First-principles data

Q: What does HSE06 on r²SCAN+rVV10 geometries give for layered hexagonal ZnS doped with 4.17 cat% Mg, held flat (zero stress, one Zn46Mg2S48 special quasirandom structure (SQS)) (remark: not checked against measurements)?
A: The ΔE relative to wurtzite is 323.3 meV per formula unit.

Q: What does HSE06-D3(BJ)//r²SCAN+rVV10 give for the etch step *GaF + HCl(g) → *GaF-Cl + H (on 1 N) (HCl splitting its H-Cl bond) on GaN(10-10) surface with one terminal Ga-F bond per top-layer Ga and one terminal N-H bond per top-layer N (computational cell spanning 0.99 nm² in the surface plane) (remark: not checked against measurements; other bonds change too)?
A: The reaction energy of the same dissociation, from separated reactants to the lowest product found (bonding may differ from the equation) is 0.20 eV.

Task: estimate the LAK on r²SCAN geometries result for a Zn atom (bonded to 4 O; 3.53 Å from the defect) at an O vacancy holding one H (charge -1; as H on metal; the missing O was bonded to 1 In, 1 Ga and 1 Zn; nearest metals Ga at 1.5 Å, Zn at 1.9 Å, In at 2.0 Å, Zn at 3.4 Å and Zn at 3.7 Å) in amorphous In-Ga-Zn-O (In:Ga:Zn = 2:1:2) (remark: such values missed their lab check; a learned potential made the glass; it may ionize in a larger cell; metals trap two of the electrons, and in HSE06 such forms are almost never as stable as charge +1).
Answer: ⁶⁷Zn quadrupole coupling C_Q (eQV_zz/h) 21.4 MHz

Q: What does HSE06 on r²SCAN geometries give for an O atom (neighbours Ga at 1.98 Å (which has 3 O), In at 2.17 Å (5 O), Zn at 2.17 Å (3 O), In at 2.21 Å (6 O); 2.8 Å from the defect) at an O vacancy with one H 3.4 Å away (charge 0; as H on metal; the missing O was bonded to 3 In and 1 Zn; the metals nearest to the vacant site are Ga at 1.7 Å, In at 1.8 Å, In at 2.3 Å, Zn at 2.9 Å and In at 3.6 Å) in amorphous In-Ga-Zn-O (In:Ga:Zn = 2:1:1) (remark: a learned potential made the glass; this form is never the stable one in HSE06)?
A: The s-orbital spin population in the atom's PAW sphere is 0.009 electrons and the np↑ − np↓ within the atomic PAW sphere is 0.056 electrons.

Q: What does r²SCAN + T-matrix and Boltzmann transport give for a Pb-on-Mg substitution (PbMg) in MgO in Fm-3m, cubic (+2 charge state, 1 × 10²⁰ defects per cm³, excluding phonon scattering by free carriers) (remark: this method missed its lab check on dopants that give free carriers)?
A: The mean phonon-defect scattering rate at 2 THz (mass perturbation only) is 15 ns⁻¹, the mean phonon-defect scattering rate at 3 THz (mass perturbation only) is 680 ns⁻¹, the mean phonon-defect scattering rate at 4 THz (mass perturbation only) is 150 ns⁻¹, the mean phonon-defect scattering rate at 6 THz (mass perturbation only) is 45 ns⁻¹, the mean phonon-defect scattering rate at 8 THz (mass perturbation only) is 27 ns⁻¹ and the mean phonon-defect scattering rate at 12 THz (mass perturbation only) is 22 ns⁻¹.

Task: estimate the r²SCAN molecular dynamics result for the recoil ejection of AlH from the surface of initially adsorbate-free Al(111) slab with H added at an areal density of 4.8 nm⁻² (kick along the outward surface normal applied to AlH as a unit, 3 Al-Al and 2 Al-H surface bonds, Al 1.49 Å beneath the topmost atom, 0.83 nm² supercell, T = 0 K) (remark: this method missed its lab check on differences between elements' cohesive energies).
Answer: recoil ejection threshold for Al leaving as AlH3 1.69 eV

Q: What does rev-vdW-DF2 give for CHOH adsorbed on Mo(321) precovered with 2.7 CH2CHCH2 per nm² (1.11 nm² cell)?
A: The shortest C–Mo bond length between adsorbate and surface is 2.17 angstrom, the shortest O–Mo bond length between adsorbate and surface is 2.27 angstrom, the C–H bond length in the adsorbate is 1.11 angstrom, the C–O bond length in the adsorbate is 1.50 angstrom and the O–H bond length in the adsorbate is 1.00 angstrom.

Q: What does PBEsol on HSE06 geometries give for Ga on Al's site next to interstitial H in wurtzite AlN in P63mc (charge 0, spin 1/2, about Cs symmetry) (remark: this charge is never the stable one)?
A: The summed spin population Σρ(Al) is 0.10 electrons, the summed spin population Σρ(Ga) is 0.00 electrons, the summed spin population Σρ(H) is 0.49 electrons and the summed spin population Σρ(N) is 0.41 electrons.

Task: estimate the r²SCAN+rVV10 result for octafluorocyclobutane adsorbed on hydroxylated β-Ga2O3(010), with 5.8 terminal OH and 5.8 bridging OH per nm² (coverage 0.73 per nm², intact).
Answer: net Bader charge of the adsorbate -0.04 e and adsorption-induced vacuum level shift -0.01 eV

Task: estimate the ωB97M-V/SMD//B3LYP-D4 result for aqueous Si-O scission with the H3PO4/H3O⁺ pair as the etchant (Si(OH)F2-OSiH3 cluster for SiO2) (associative mechanism, 3 additional explicit waters, preformed etchant complex at 1 mol/L) (remark: this method missed its lab check).
Answer: ΔG of the product complex vs. separated reactants (25 °C) 47.6 kJ mol⁻¹

Q: What does rev-vdW-DF2 give for N(CH3)3 adsorbed on Al/Cu-terminated θ-CuAl2(101)?
A: The shortest N–Al bond length between adsorbate and surface is 2.15 angstrom and the C–N bond length in the adsorbate is 1.48 angstrom.

Q: What does harmonic transition-state theory on r²SCAN+rVV10//rev-vdW-DF2 give for on-surface decomposition of Al(N(CH3)2)3Cl* to Al(N(CH3)2)3* and Cl* on Al/Cu-terminated η2-CuAl(001) (b < c < a convention) (remark: the same calculation in rev-vdW-DF2 missed its lab check on barriers)?
A: The decadic logarithm of the forward rate coefficient in s⁻¹ at 200 °C is 0.6, the decadic logarithm of the forward rate coefficient in s⁻¹ at 300 °C is 3.0, the decadic logarithm of the forward rate coefficient in s⁻¹ at 400 °C is 4.6 and the base-10 logarithm of the per-site reverse rate constant in s⁻¹ at 300 °C and unit coverages is 3.2.

Q: What does DFT (r2SCAN) give for interstitial O near the interface of amorphous HfO2 on amorphous InGa3Zn2O8 (0.3 Å into the amorphous InGa3Zn2O8 from interface 1, bonded to 1 O + 2 Zn at charge +1, bonded to 2 Hf + 2 Zn at charge -2) (remark: one site in one model; a metastable level in HSE06; the glass itself may hold the carrier; includes a wider rearrangement of the stack; the same calculation in HSE06 missed its lab check)?
A: The E(0/-1) − EV, with EV of amorphous InGa3Zn2O8 is 1.46 eV and the E(-1/-2) − EV, with EV of amorphous InGa3Zn2O8 is 0.77 eV.

Task: estimate the PBEsol (partly with r²SCAN force constants) + T-matrix result for a Li-on-In substitution (LiIn) in bixbyite In2O3 in Ia-3, cubic (C2-symmetry In site, charge +1, N↑ − N↓ = 1) (remark: not checked against measurements; the defect's scattering is probably a little low; a charged defect's resonance can depend on the cell's size; leaves out scattering by the defect's spin or reorientation).
Answer: minimum resonant phonon-scattering frequency, sharp or broad, from the phase shifts δ(ω) 2.1 THz

Q: What does hybrid DFT (HSE06) give for Bi on Si's site in alpha-quartz SiO2 in P3221 (charge 0, spin 1/2, about C1 symmetry, nucleus: Si with 4 O at 1.60 to 1.62 Å, 4.27 Å from the atom with the most spin) (remark: the isotropic part lacks core polarization)?
A: The eigenvalue of A(²⁹Si) closest to zero is -10.8 MHz, the ²⁹Si principal hyperfine coupling constant (intermediate in magnitude) is -10.9 MHz and the largest-magnitude principal value of the ²⁹Si hyperfine tensor is -15.0 MHz.

Q: What does hybrid DFT (HSE06) give for the Ti–vacancy complex (TiHf–VO) in monoclinic HfO2 (O site type: 4 × Hf at mean 2.20 Å, spin polarization 1 μB at q = -1 and 2 μB at q = -2) (remark: the host also self-traps holes; such values missed their lab check)?
A: The emission FWHM at 0 K for hole capture in charge state -2 is 0.50 eV.